Computed values

LC-ωPBE predicts that Cd₃SnS₃Te (R3m) has a lowest optical phonon at the zone centre (negative if imaginary) of 54.88 cm⁻¹.

PET-MAD-S 1.6 (machine-learned potential) gives GaAlSSe₂ (Cc) a lowest optical phonon at the zone centre (negative if imaginary) of 67.09 cm⁻¹.

HSE06 gives Y₄Ga₂N (I4/mmm) a lowest optical phonon at the zone centre (negative if imaginary) of 94.82 cm⁻¹.

PBEsol predicts that ordered Au₂Sn₀.₅Si₀.₅Bi₂ (Pm) (+1.5% equibiaxial strain in (001), other strain components zero) has a lowest optical phonon at the zone centre (negative if imaginary) of 12.44 cm⁻¹.